[rev-vdW-DF2] iodine incorporated at one Si lattice site 5.1 Å beneath the PtSi(011) surface (Si-terminated), indices refer to a cell with b < a < c: height of I above the clean surface's top atoms = -4.99 Å, displacement of I from the lattice site = 0.30 Å, distance from I to the nearest Pt = 2.67 Å, distance from I to the nearest Si = 3.20 Å, Bader charge of I = 0.25 e, largest displacement of a host atom = 0.81 Å
[rev-vdW-DF2] iodine incorporated at one Al lattice site 5.4 Å beneath the Al3Ti(110) surface (Al-terminated): height of I above the clean surface's top atoms = -5.25 Å, displacement of I from the lattice site = 0.10 Å, distance from I to the nearest Ti = 2.80 Å, distance from I to the nearest Al = 2.83 Å, Bader charge of I = -1.18 e, largest displacement of a host atom = 0.29 Å
[rev-vdW-DF2] single I-for-Ti substitution 1.1 Å under the mixed Si–Ti termination of Ti5Si3(0001) (remark: metastable, as a structure with a displaced host atom lies over 1 eV lower): height of I above the clean surface's top atoms = -0.69 Å, displacement of I from the lattice site = 0.44 Å, distance from I to the nearest Si = 2.76 Å, distance from I to the nearest Ti = 2.84 Å, Bader charge of I = -0.51 e, largest displacement of a host atom = 0.39 Å
[rev-vdW-DF2] I_Si defect at a site 4.2 Å beneath the Ru/Si-terminated (110) surface of CsCl-structured RuSi: height of I above the clean surface's top atoms = -4.15 Å, displacement of I from the lattice site = 0.07 Å, distance from I to the nearest Ru = 2.56 Å, distance from I to the nearest Si = 3.02 Å, Bader charge of I = 0.30 e, largest displacement of a host atom = 0.18 Å
[rev-vdW-DF2] Pd(100) slab with a single I-for-Pd substitution at 3.9 Å depth: height of I above the clean surface's top atoms = -3.77 Å, displacement of I from the lattice site = 0.11 Å, distance from I to the nearest Pd = 2.80 Å, Bader charge of I = 0.39 e, largest displacement of a host atom = 0.13 Å
[rev-vdW-DF2] (112) slab of tetragonal WSi2 with one I atom substituted at the W site 3.1 Å below its Si-terminated surface (remark: metastable, as a structure with a displaced host atom lies over 1 eV lower): height of I above the clean surface's top atoms = -2.37 Å, displacement of I from the lattice site = 0.77 Å, distance from I to the nearest Si = 2.70 Å, distance from I to the nearest W = 2.78 Å, Bader charge of I = -0.26 e, largest displacement of a host atom = 0.85 Å
[rev-vdW-DF2] substitutional I at a top-layer Al site of the Al-terminated RuAl(100) surface (remark: metastable, as the impurity lies lower away from the site): height of I above the clean surface's top atoms = 0.55 Å, displacement of I from the lattice site = 0.55 Å, distance from I to the nearest Ru = 2.66 Å, distance from I to the nearest Al = 3.18 Å, Bader charge of I = -0.11 e, largest displacement of a host atom = 0.14 Å
[rev-vdW-DF2] Nb(110) slab with a single I-for-Nb substitution at 2.2 Å depth: height of I above the clean surface's top atoms = -2.34 Å, displacement of I from the lattice site = 0.10 Å, distance from I to the nearest Nb = 2.86 Å, Bader charge of I = -0.80 e, largest displacement of a host atom = 0.11 Å